MnP-type NiGe, (110) face, 4.3 Å thick layer
functional: BEEF-vdW
density of states within about 0.2 eV of the Fermi level: 0.701 states/eV per atom

SnGe2 (I-4m2, No. 119)
functional: r²SCAN
density of states within about 0.2 eV of the Fermi level: 0.029 states/eV per atom

Ag2GaAl4 (R-3m), (11-20) surface, 4.5 Å film
functional: r²SCAN
density of states within about 0.2 eV of the Fermi level: 0.334 states/eV per atom

Zr3CoNi2Al3 (P-62m), (10-10) surface, 5.9 Å film
functional: HSE12
density of states within about 0.2 eV of the Fermi level: 0.484 states/eV per atom